{"formula": "willemite-II silicon nitride", "sg": "#220", "case": "+3% biaxial strain parallel to (111), zero out-of-plane strain", "xc": "DFT (PBE)", "average nearest-neighbor distance ⟨d_NN⟩ [Å]": 1.782, "minimum first-shell distance around N [Å]": 1.778, "longest N bond length in the first coordination shell [Å]": 1.802}
{"formula": "PtSnSe₄", "case": "atomically thin sheet, +2% equibiaxial in-plane strain", "xc": "DFT-LDA", "calculated smallest valence-to-conduction band gap at the same k-point [eV]": 1.231}